| Crystal | System | Theory | As-H distance at the transition state (a bond that the reaction forms) [Å] | Arsenic–hydrogen separation in the transition state for the bond that breaks [Å] | Arsenic–gallium separation in the transition state for the bond that breaks [Å] | Lower bound on the imaginary frequency of the transition state [cm^-1] |
|---|---|---|---|---|---|---|
| pristine GaAs(110) | etch step *AsH2 + *AsH → *As + AsH3(g) (AsH3 forming from AsH2 and a neighbouring AsH; once the site has reacted with 3 HBr), 1.35 nm² cell | r²SCAN+rVV10 | 1.76 | 1.85 | 2.47 | 565 |